- Sb₂Te₅ in C2/m, holes in the valence band: HSE06+SOC maximum power factor per unit relaxation time (PF/τ) at 300 K 5.4 ×10¹⁰ W/(m K² s), maximum power factor per unit relaxation time (PF/τ) at 600 K 14 ×10¹⁰ W/(m K² s), maximum power factor per unit relaxation time (PF/τ) at 900 K 24 ×10¹⁰ W/(m K² s)
- Ba₃Si₂P₄ in C2/c, holes in the valence band: HSE06+SOC maximum power factor per unit relaxation time (PF/τ) at 300 K 8.0 ×10¹⁰ W/(m K² s), maximum power factor per unit relaxation time (PF/τ) at 600 K 16 ×10¹⁰ W/(m K² s), maximum power factor per unit relaxation time (PF/τ) at 900 K 20 ×10¹⁰ W/(m K² s)
- Ga₂Cu₂TeS₃ in C2, holes in the valence band: HSE06+SOC maximum S²σ/τ at 300 K for abs(S) ≥ 100 μV/K 11 ×10¹⁰ W/(m K² s)
- SnLi₂TeO₆ in Pnn2, holes in the valence band: r2SCAN+SOC maximum power factor per unit relaxation time (PF/τ) at 300 K 9.6 ×10¹⁰ W/(m K² s), maximum power factor per unit relaxation time (PF/τ) at 600 K 18 ×10¹⁰ W/(m K² s), maximum power factor per unit relaxation time (PF/τ) at 900 K 20 ×10¹⁰ W/(m K² s)
- Al₃Na₇O₈ in P-1, holes in the valence band: r2SCAN+SOC (remark: The holes are so heavy that they may hop rather than move in bands, which the calculation assumes) maximum power factor per unit relaxation time (PF/τ) at 300 K 2.4 ×10¹⁰ W/(m K² s), maximum power factor per unit relaxation time (PF/τ) at 600 K 2.2 ×10¹⁰ W/(m K² s), maximum power factor per unit relaxation time (PF/τ) at 900 K 2.5 ×10¹⁰ W/(m K² s)
- LiSiBO4 in I-4, electrons: r2SCAN+SOC maximum power factor per unit relaxation time (PF/τ) at 300 K 3.1 ×10¹⁰ W/(m K² s), maximum power factor per unit relaxation time (PF/τ) at 600 K 8.7 ×10¹⁰ W/(m K² s), maximum power factor per unit relaxation time (PF/τ) at 900 K 16 ×10¹⁰ W/(m K² s)
- apatite-type Sr₅As₃O₁₂F, CB electrons: HSE06+SOC maximum power factor per unit relaxation time (PF/τ) at 300 K 2.8 ×10¹⁰ W/(m K² s), maximum power factor per unit relaxation time (PF/τ) at 600 K 7.5 ×10¹⁰ W/(m K² s), maximum power factor per unit relaxation time (PF/τ) at 900 K 14 ×10¹⁰ W/(m K² s)
- FeSn₂C₆N₆ in P-3, holes in the valence band: r2SCAN+SOC maximum power factor per unit relaxation time (PF/τ) at 300 K 14 ×10¹⁰ W/(m K² s), maximum power factor per unit relaxation time (PF/τ) at 600 K 25 ×10¹⁰ W/(m K² s), maximum power factor per unit relaxation time (PF/τ) at 900 K 28 ×10¹⁰ W/(m K² s)